amorphous Ga-Zn oxide (Ga:Zn = 5:1), Ga atom (bonded to 5 O; to 6 O without the defect; 3.48 Å from the defect) at an O vacancy (charge +2; the missing O was bonded to 3 Ga; nearest metals Ga at 2.0 Å, Ga at 2.1 Å, Ga at 2.7 Å, Ga at 2.7 Å and Zn at 3.2 Å)
functional: LAK on r2SCAN geometries
remark: such values missed their lab check; a learned potential made the glass; the sign means little, as η is near 1
quadrupole coupling C_Q of ⁷¹Ga: 18.2 MHz